DFT results

r2SCAN on HSE06 geometries run on 4H-SiC [P63mc], complex formed by F at an interstitial site and a Si vacancy defect (F_i–Vac_Si), 4H crystal, hexagonal (h) silicon lattice site, Q = 0, electron spin 3/2, roughly Cs defect geometry (remark: a state with opposed spins is lower; not HSE06's ground state) finished: combined contribution of all carbon atoms to the net spin magnetisation = 2.72 electrons, combined contribution of all fluorine atoms to the net spin magnetisation = 0.13 electrons, combined contribution of all silicon atoms to the net spin magnetisation = 0.15 electrons